Simulation summary

compound & system & functional & remark & most stable defect charge state with the Fermi energy at the amorphous In2O3 valence-band edge [e] \\
\hline
defect complex of an oxygen vacancy and an added nitrogen atom near the a-HfO2/a-In2O3 heterointerface & 1.0 Å into the a-HfO2 from interface 1 & HISS & one site in one model; shallow levels aren't counted; the defect moves or rebonds away from this site; includes a wider rearrangement of the stack; a more oxidized form may be more stable & 5 \\